{"compound": "single-layer In₂Se₃ (α-In₂Se₃ prototype)", "system": "-2% equibiaxial strain, uniform 180° polarization switching, no cell relaxation", "method": "PBEsol", "remark": "not checked against measurements; rough", "barrier out of a deeper well on the path [meV per 5-atom cell]": 73}
{"compound": "1L-In₂S₃ (α-In₂Se₃ type)", "system": "-4% equibiaxial strain, uniform 180° polarization switching, no cell relaxation", "method": "r²SCAN+rVV10", "remark": "not checked against measurements; rough", "barrier out of a deeper well on the path [meV per 5-atom cell]": 149}